With PBE0-D3(BJ) on r2SCAN+rVV10 geometries, we obtain for the reaction Si-C + HBr → Si-Br + H-C of one molecule with one Si-C bond in hydrogenated amorphous silicon carbonitride (a-SiCN:H, 39 at.% H, Si36N22C28H54 cell) (for one 1.92 Å Si–C bond selected for low transition-state energy, attacked Si coordinated by 2 N and 2 C, leaving C by 1 H and 3 Si, at 93°, 102° and 146° to the breaking bond) (remark: the same calculation in r2SCAN+rVV10 missed its lab check on reaction energies; the glass is a bond-switching model) a reaction energy (from the free gas and the empty glass, negative if favourable) of -1.15 eV.